First-principles data

Formula; Space group; System; Theory; Lowest optical phonon at the zone centre (negative if imaginary) [cm⁻¹]
hexagonal MoWTe₄; P6̄m2, #187; under biaxial strain of +1% in the (0001) plane; rev-vdW-DF2; 24.41
SiC; Pmma; -; DFT-PBEsol; 276.8
MgAs2O5; Cmcm; -; MACE-MPA-0 (machine-learned potential); -163.9
rutile TiO2; P42/mnm; +1% biaxial strain in the (001) plane; AM05; -90.46
KNbCl6; F-43m; +2.4% biaxial strain in the (001) plane; SevenNet-l3i5+D3(BJ) (machine-learned potential); -28.97
trigonal SnSi₄C₅; P3m1, #156; under biaxial strain of -0.8% in the (0001) plane; GFN1-xTB (tight binding); 88.48
rhombohedral Zn₂PI; R3m, #160; at 1.5 GPa; DFT-PBEsol; 46.46
monoclinic InScN₂; C2/m, #12; under biaxial strain of -0.75% in the (001) plane; PET-MAD-S 1.6 (machine-learned potential); 135.5